With PBEsol ΔSCF on r2SCAN+rVV10 geometries, we obtain for a surface Mo atom (bonded to 10 Mo, and to O of the adsorbate; 0.1 Å above the adsorbate-free surface's top heavy atom; one of 2 alike) beside reacted MoOCl4 (split into ClMoO (on Mo) and 3 × Cl (on Mo)) on bare Mo(110) (coverage 0.89 per nm²) (remark: its lab check passed, but had no case like this; other products may be lower) a BE(Mo 3d5/2) relative to the Fermi edge with single-line experimental calibration of 227.89 eV and a Mo 3d5/2 binding energy shift relative to the substrate peak of -0.01 eV.